DFT results

[PET-OMat-S (machine-learned potential)] ordered In₀.₅Al₁.₅O₃ (R3), Pb_Al center (site 3 of 3), 1 in 12: substitution energy = 7.83 eV
[GGA-PBE] ordered CsCl₀.₅Br₀.₅ (R-3m), I_Br center, 1 in 7: substitution energy = 0.49 eV
[r²SCAN] WRuO4 (P-421m), F substituting for O (next to 2 Ru and 1 W), 1 in 16: substitution energy = 0.31 eV
[GGA-PBEsol] defect chalcopyrite ZnGa₂S₄, Sb_Zn center, 1 in 5: substitution energy = 3.50 eV